{"formula": "Na2Li2Sr2CaSi2N6", "sg": "Cm, monoclinic", "case": "gap: HSE06, wavelength: 589, thickness: 500", "xc": "r²SCAN with independent particles and HSE06's gap", "difference in optical absorption threshold between polarizations [eV]": 0.35, "optical absorption coefficient α at 589 nm [per μm]": 0.00, "maximum theoretical power conversion efficiency (PCE) of a solar absorber layer 500 nm thick [%]": 1.0, "independent-particle electronic dielectric constant": 4.35, "V_d": 17.2}
{"formula": "Ba2Zr2Al7As", "sg": "P-3m1, trigonal", "xc": "DFT-PBEsol", "theoretical density [g cm⁻³]": 4.17, "formation energy with respect to competing phases [meV per atom]": 165, "N(E_F) [per eV per atom]": 0.35}